Calculated properties

- SrCuBiS3 (strontium copper bismuth sulfide) (space group P21/m, No. 11), (010) face, 3.9 Å film: PBEsol+D3(BJ) (remark: doubtful: it includes the strain energy of another functional's geometry) γ_surf 0.85 J/m^2
- CrCuAl2 intermetallic (space group P4/mmm, No. 123), Fe dopant on a Cr site (Fe_{Cr}), 1 in 8: DFT-PBEsol lattice parameter a 3.918 Å, unit cell dimension c 3.329 Å, mean dopant–neighbour distance over the 12 closest atoms 2.626 Å, relative change in volume per atom -0.264 %
- Ra2LaOsO6 (radium lanthanum osmium oxide) (space group Fm-3m, No. 225), neutral Cu at an interstitial site (Cu_{i}), 30-atom cell, from the pure elements: DFT-r2SCAN (remark: not the ground state) formation enthalpy 3.90 eV
- YSc2Ag3S6 (yttrium scandium silver sulfide) (space group P31m, No. 157): DFT-r2SCAN electron effective mass m* 0.81 m₀
- La5GeSe4 (space group I4/m, No. 87), neutral H at an interstitial site (H_{i}), 30-atom cell, from the pure elements: DFT-HSE06 (remark: doubtful: it includes the strain energy of another functional's geometry) formation enthalpy -0.01 eV
- SrAuSi (space group P-6m2), Ga substituting for Si, 1 in 8: DFT-HSE06 (remark: doubtful: it includes the strain energy of another functional's geometry) substitutional energy -0.01 eV
- YFeF6 (yttrium iron fluoride) (space group C2/m, No. 12), two-dimensional (2D) nanosheet, 1 layer: DFT-HSE06 conduction band minimum below the vacuum level 5.08 eV
- CdK2AsH (space group P21/m, No. 11), neutral O at an interstitial site (O_{i}), 30-atom cell, from the pure elements: BLYP+D3 (remark: doubtful: it includes the strain energy of another functional's geometry) formation enthalpy -4.04 eV
- hexagonal YSi2, Sn dopant on a Si site (Sn_{Si}), 1 in 16: WC electronic DOS in a window of about ±0.4 eV centered on the Fermi energy 0.513 states/eV per atom
- YB6 (yttrium boride) (space group Pm-3m, No. 221), Dy dopant on an Y site (Dy_{Y}), 1 in 8: DFT-PBEsol substitutional energy -0.44 eV
- Sr2Cs2PAs (space group P4mm, No. 99): vdW-DF2 calculated largest energy gap near the Fermi level 0.797 eV, calculated E_LUMO − E_HOMO 0.797 eV
- In3Lu3Te5Se (space group Cm, No. 8): DFT-r2SCAN (remark: doubtful) electron effective mass m* 0.68 m₀
- Fr2WBr6 (francium tungsten bromide), thin (111)-oriented layer, about 12 Å thick (on the ordered crystal's own axes), with I for the outermost Br: HSEsol electronic DOS in a window of about ±0.2 eV centered on the Fermi energy 0.782 states/eV per atom
- Ga3PdAgRhY3 (space group P-6, No. 174): rVV10 (remark: doubtful: it includes the strain energy of another functional's geometry) formation energy referenced to the P-62m phases of Y3RhPd2Ga3 and Y3RhAg2Ga3 -2.222 meV atom⁻¹
- Pd2Au6Al intermetallic, thin (100)-oriented layer, about 14 Å thick (on the ordered crystal's own axes), with Pt for the outermost Au: DFT-HSE06 electronic DOS in a window of about ±0.2 eV centered on the Fermi energy 0.294 states/eV per atom
- Nb8Mn intermetallic (space group I4/mmm, No. 139), (100) face, 4.8 Å film: r2SCAN+rVV10 γ_surf 2.72 J/m^2